First-principles data

Zn4RhNiLa2 (space group Amm2, #38) was studied in DFT-r2SCAN, where its states at the Fermi level equals 0.48 per eV per atom.